Calculated properties

Ag3CuCl4 (I-42m) (+3.6% biaxial strain in the (100) plane, other dimensions held) was studied in r2SCAN, where its lowest q = 0 optical phonon frequency ν_opt (minus sign if imaginary) equals 25.22 cm-1. TiSTe (C2/m) was studied in rVV10, where its lowest q = 0 optical phonon frequency ν_opt (minus sign if imaginary) equals 81.57 cm-1.